RPBE//rev-vdW-DF2 predicts that the overall deposition reaction Mo(C<sub>6</sub>H<sub>6</sub>)<sub>2</sub>(g) + 2 SiH<sub>3</sub>CH<sub>3</sub>(g) → MoSi<sub>2</sub>(s) + 2 C<sub>6</sub>H<sub>6</sub>(g) + C<sub>2</sub>H<sub>4</sub>(g) + 4 H<sub>2</sub>(g) (remark: this method missed its lab check, putting depositions too far uphill) has a ΔE<sub>rxn</sub> (electronic) of -1.45 eV, a free energy change of the reaction at 200 °C, 1 bar of each gas of -3.96 eV, a free energy change of the reaction at 300 °C, 1 bar of each gas of -4.42 eV and a free energy change of the reaction at 400 °C, 1 bar of each gas of -4.88 eV.

rev-vdW-DF2 gives the net deposition reaction 5TiF<sub>4</sub>(g) + 24SiH<sub>2</sub>Cl<sub>2</sub>(g) = Ti<sub>5</sub>Si<sub>3</sub>(s) + 5SiF<sub>4</sub>(g) + 16SiHCl<sub>3</sub>(g) + 16H<sub>2</sub>(g) (remark: this method missed its lab check, putting depositions too far uphill) a ΔE<sub>rxn</sub> (electronic) of -4.60 eV, a free energy change of the reaction at 200 °C, 1 bar of each gas of -7.14 eV, a free energy change of the reaction at 300 °C, 1 bar of each gas of -7.56 eV and a free energy change of the reaction at 400 °C, 1 bar of each gas of -8.04 eV.

r2SCAN+rVV10//rev-vdW-DF2 predicts that the reaction Zr(N(CH3)2)3Cp(g) + 39/8 [Al(CH3)2Cl]2(g) → ZrAl3(s) + 7/2 Al(CH3)2Cp(g) + 13/4 AlCl3(g) + 3 CH3NCH2(g) + 14 H2(g) (remark: this method missed its lab check, putting depositions too far uphill) has a ΔE<sub>rxn</sub> (electronic) of 20.17 eV, a free energy change of the reaction at 200 °C, 1 bar of each gas of 7.21 eV, a free energy change of the reaction at 300 °C, 1 bar of each gas of 5.08 eV and a free energy change of the reaction at 400 °C, 1 bar of each gas of 2.94 eV.

RPBE//rev-vdW-DF2 gives the reaction Ru(acac)2(CO)2(g) + 3 [AlH(CH3)2]2(g) → RuAl6(s) + 2 CH3CCC(CH3)O(g) + 2 CO(g) + H2(g) + 10 CH3(g) + 2 CH4(g) + 2 H2O(g) (acac: acetylacetonate) (remark: this method missed its lab check, putting depositions too far uphill) a ΔE<sub>rxn</sub> (electronic) of 19.43 eV, a free energy change of the reaction at 200 °C, 1 bar of each gas of 8.01 eV, a free energy change of the reaction at 300 °C, 1 bar of each gas of 5.85 eV and a free energy change of the reaction at 400 °C, 1 bar of each gas of 3.72 eV.

rev-vdW-DF2 gives the reaction 10/3 Al(CH3CH(CH2)CH3)3(g) + RuCl4(g) → RuAl2(s) + 4/3 AlCl3(g) + 10 CH3C(CH2)CH3(g) + 5 H2(g) (remark: this method missed its lab check, putting depositions too far uphill) a ΔE<sub>rxn</sub> (electronic) of -1.06 eV, a free energy change of the reaction at 200 °C, 1 bar of each gas of -10.76 eV, a free energy change of the reaction at 300 °C, 1 bar of each gas of -12.48 eV and a free energy change of the reaction at 400 °C, 1 bar of each gas of -14.20 eV.

optB88-vdW//rev-vdW-DF2 predicts that the reaction Mo(PhMe)2(g) + 20 CH3CH(CH3)OH(g) → Mo(s) + 20 CH3C(CH3)O(g) + 14 CH4(g) (remark: this method missed its lab check, putting depositions too far uphill) has a ΔE<sub>rxn</sub> (electronic) of -1.23 eV, a free energy change of the reaction at 200 °C, 1 bar of each gas of -14.00 eV, a free energy change of the reaction at 300 °C, 1 bar of each gas of -16.26 eV and a free energy change of the reaction at 400 °C, 1 bar of each gas of -18.51 eV.

optB88-vdW//rev-vdW-DF2 predicts that the reaction TiI4(g) + 3 SiH3CH3(g) → TiSi2(s) + SiI4(g) + 3 H2(g) + 3 CH4(g) (remark: this method missed its lab check, putting depositions too far uphill) has a ΔE<sub>rxn</sub> (electronic) of -0.41 eV, a free energy change of the reaction at 200 °C, 1 bar of each gas of -1.61 eV, a free energy change of the reaction at 300 °C, 1 bar of each gas of -1.87 eV and a free energy change of the reaction at 400 °C, 1 bar of each gas of -2.13 eV.

r2SCAN+rVV10//rev-vdW-DF2 predicts that the reaction Pt(CH3)2(CO)2(g) + 3/2 N2H4(g) → Pt(s) + 2 CO(g) + 2 H2(g) + 3/2 N2(g) + 2 CH4(g) (remark: this method missed its lab check, putting depositions too far uphill) has a ΔE<sub>rxn</sub> (electronic) of -0.95 eV, a free energy change of the reaction at 200 °C, 1 bar of each gas of -4.60 eV, a free energy change of the reaction at 300 °C, 1 bar of each gas of -5.21 eV and a free energy change of the reaction at 400 °C, 1 bar of each gas of -5.83 eV.

RPBE//rev-vdW-DF2 predicts that the reaction 3 Ni(s) + Al(CH3)3(g) → Ni3Al(s) + 3/4 C(s) + 9/4 CH4(g) (remark: this method missed its lab check, putting depositions too far uphill) has a ΔE<sub>rxn</sub> (electronic) of -2.82 eV, a free energy change of the reaction at 200 °C, 1 bar of each gas of -3.14 eV, a free energy change of the reaction at 300 °C, 1 bar of each gas of -3.22 eV and a free energy change of the reaction at 400 °C, 1 bar of each gas of -3.28 eV.

RPBE//rev-vdW-DF2 predicts that the reaction Ni(EtCp)2(g) + 5/3 (CH3)2NNH2(g) → Ni(s) + 7 C2H4(g) + 10/3 HCN(g) (remark: this method missed its lab check, putting depositions too far uphill) has a ΔE<sub>rxn</sub> (electronic) of 4.12 eV, a free energy change of the reaction at 200 °C, 1 bar of each gas of -2.61 eV, a free energy change of the reaction at 300 °C, 1 bar of each gas of -3.85 eV and a free energy change of the reaction at 400 °C, 1 bar of each gas of -5.08 eV.

r2SCAN+rVV10//rev-vdW-DF2 gives the reaction RhCp(CO)2(g) + 29/4 O2(g) → Rh(s) + 7 CO2(g) + 5/2 H2O(g) (remark: this method missed its lab check, putting depositions too far uphill) a ΔE<sub>rxn</sub> (electronic) of -31.19 eV, a free energy change of the reaction at 200 °C, 1 bar of each gas of -31.39 eV, a free energy change of the reaction at 300 °C, 1 bar of each gas of -31.48 eV and a free energy change of the reaction at 400 °C, 1 bar of each gas of -31.58 eV.

r2SCAN+rVV10//rev-vdW-DF2 gives the reaction of W(CO)<sub>6</sub> gas with 6 H<sub>2</sub>O gas to form solid tungsten, 6 CO<sub>2</sub>(g) and 6 H<sub>2</sub>(g) (remark: this method missed its lab check, putting depositions too far uphill) a ΔE<sub>rxn</sub> (electronic) of 0.61 eV, a free energy change of the reaction at 200 °C, 1 bar of each gas of -2.69 eV, a free energy change of the reaction at 300 °C, 1 bar of each gas of -3.16 eV and a free energy change of the reaction at 400 °C, 1 bar of each gas of -3.65 eV.

r2SCAN+rVV10//rev-vdW-DF2 gives the reaction Ti(CH3)Cl3(g) → 1/4 TiC(s) + 3/4 TiCl4(g) + 3/4 CH4(g) (remark: this method missed its lab check, putting depositions too far uphill) a ΔE<sub>rxn</sub> (electronic) of -0.85 eV, a free energy change of the reaction at 200 °C, 1 bar of each gas of -0.99 eV, a free energy change of the reaction at 300 °C, 1 bar of each gas of -1.01 eV and a free energy change of the reaction at 400 °C, 1 bar of each gas of -1.04 eV.

rev-vdW-DF2 gives the reaction Co(iPr-dad)2(g) + Si2H6(g) → CoSi2(s) + 2 iPr-dad(g) + 3 H2(g) (iPr-dad: 1,4-diisopropyl-1,4-diazabutadiene) (remark: this method missed its lab check, putting depositions too far uphill) a ΔE<sub>rxn</sub> (electronic) of -1.34 eV, a free energy change of the reaction at 200 °C, 1 bar of each gas of -3.34 eV, a free energy change of the reaction at 300 °C, 1 bar of each gas of -3.72 eV and a free energy change of the reaction at 400 °C, 1 bar of each gas of -4.10 eV.

rev-vdW-DF2 predicts that the reaction Cu(hfac)(cod)(g) + 4/3 (CH3)3CNH2(g) → Cu(s) + 11/8 cyclo[CHCHCHCHCHCHCHCH](g) + 4/3 CH3C(CH2)CH3(g) + 2 CO(g) + 2/3 N2(g) + 6 HF(g) (cod: 1,5-cyclooctadiene, hfac: hexafluoroacetylacetonate) (remark: this method missed its lab check, putting depositions too far uphill) has a ΔE<sub>rxn</sub> (electronic) of 4.14 eV, a free energy change of the reaction at 200 °C, 1 bar of each gas of -3.33 eV, a free energy change of the reaction at 300 °C, 1 bar of each gas of -4.73 eV and a free energy change of the reaction at 400 °C, 1 bar of each gas of -6.13 eV.

RPBE//rev-vdW-DF2 predicts that the reaction 5 MoH2Cp2(g) + Si3H8(g) → Mo5Si3(s) + 10 CpH(g) + 4 H2(g) (remark: this method missed its lab check, putting depositions too far uphill) has a ΔE<sub>rxn</sub> (electronic) of -3.87 eV, a free energy change of the reaction at 200 °C, 1 bar of each gas of -9.30 eV, a free energy change of the reaction at 300 °C, 1 bar of each gas of -10.47 eV and a free energy change of the reaction at 400 °C, 1 bar of each gas of -11.61 eV.